[r2SCAN on r2SCAN+rVV10 geometries] O-precovered Ru(0001) (0.25 ML, hcp sites, 2×2), surface Ru atom (bonded to H and 9 Ru, and to Si of the adsorbate; 1.2 Å below the adsorbate-free surface's top heavy atom) beside intact adsorbed SiH3(NEt2), coverage 0.99 per nm² (remark: at best metastable, as a reacted form is lower): ground-state partial charge on Ru from Bader analysis = -0.02 e, atoms-in-molecules (AIM) charge on Ru with the core vacancy present and its charge counted = -0.31 e